Calculated properties

compound; symmetry; case; theory; volume change [%]
CdZnSn2As4; I-4; at 4.5 GPa; r2SCAN; -6.375
SiS2; P3221; at 3 GPa; r2SCAN; -6.674
wurtzite GaP; P63mc; at 1.5 GPa; r2SCAN; -1.641
Ga2AlP2Sb; P3m1; at 6 GPa; r2SCAN; -6.737
PbBrI; R-3m; at 1 GPa; HSE06+D3; -7.213
Zn4O3S; I-42m; at 8 GPa; r2SCAN; -5.453
B3N2As; I-4m2; at 7.5 GPa; r2SCAN; -2.732
β-SrCN2; -; at 6 GPa; PBEsol; -8.012